Task: estimate the PBEsol result for ScInGa2O6 (R3) (remark: doubtful).
Answer: directionally averaged hole effective mass (harmonic mean) 1.924 m_0

Task: estimate the MACE-MPA-0 (machine-learned potential) result for the lanthanum copper silicide La2CuSi (P4/mmm, #123).
Answer: formation energy -0.3 eV atom⁻¹

Task: estimate the rev-vdW-DF2 result for SnGeSc2Te5 (R3m, #160).
Answer: formation energy -0.7 eV atom⁻¹

Task: estimate the r2SCAN result for Hf2Zr3CN4 (R-3m) (-1% biaxial strain in the (0001) plane).
Answer: atomic volume 12 Å3/atom

Task: estimate the PBE result for intermetallic Re24Ni4Al (I-43m, #217).
Answer: magnetization M 0.0 μB per atom

Q: What does SevenNet-0 (machine-learned potential) give for intermetallic RuNi6Al (P4/mmm, #123) (uniaxial [110] strain of -0.8%)?
A: The strain energy is 0.277 meV/atom and the uniaxial stress (tension positive) is -0.959 GPa.

Task: estimate the PBE result for a sheet of hafnium zirconium sulfide Hf2ZrS6 (biaxial in-plane strain ε = -1%).
Answer: ionisation energy 6.2 eV

Q: What does r2SCAN give for Ru3CoGeSi3 (Pm, #6) (at the lattice parameters of CoPt3GeSi3)?
A: The DOS within ~0.2 eV of EF is 0.834 states/eV per atom.

Q: What does r2SCAN give for Ge3Si8C (Cm, #8)?
A: The lattice constant a is 8.886 Å, the unit-cell parameter b is 3.763 Å, the c lattice constant is 14.92 Å, the density ρ is 3.168 g/cm^3, the average nearest-neighbour interatomic distance is 2.222 Å and the conventional-cell β is 107.2 deg.

Q: What does SevenNet-0 (machine-learned potential) give for the barium lead niobium oxide Ba2PbNb3O9 (P4/mmm, #123)?
A: The compression modulus is 164 GPa.

Q: What does GFN1-xTB (tight binding) give for In3BN4 (Cm, #8) (remark: without LO-TO splitting)?
A: The highest-frequency Γ mode without LO–TO splitting is 867 cm^-1.

Q: What does HSE06 give for Cs3AlF6 (Fm-3m)?
A: The calculated band-gap energy is 8.3 eV.